Lithium incorporated on the zinc sublattice (Li_Zn) in Al5CuGa4N32V8Zn14 (P1) was studied in the study of a defect (r2SCAN, along one configuration coordinate), where its room-temperature width of the acceptor's emission band equals 0.34 eV and its defect's Huang-Rhys factor equals 3.2.
Hf2P3Rb (P-3m1) was studied in DFT-r2SCAN, where its density equals 6.53 g/cm³, its cohesive energy equals 5.07 eV/atom and its states at Fermi level equals 0.137 per eV per atom.
Within DFT-r2SCAN, O43V28 (P2) is found to have a largest atomic moment of 1.46 μB, a magnetisation of 0.00 T, a size of the spin polarisation at Fermi level of 0.00 % and a lead of parallel spins over the best other order of -24 meV per magnetic atom.
C2Os2W (P63/mmc) was studied in DFT-r2SCAN, where its density equals 17.80 g/cm³, its cohesive energy equals 7.62 eV/atom and its states at Fermi level equals 0.525 per eV per atom.